Computed values

monoclinic TaTiCo₂Pt₂Al₂ [P2/m, monoclinic], superlattice period 2 + 2
functional: WC
N(E) within ~0.4 eV of E_F: 0.767 states/eV per atom